PBEsol+D3 gives Al2BiLaO6 (P4/nbm) an electron effective mass m* of 0.59 m_e.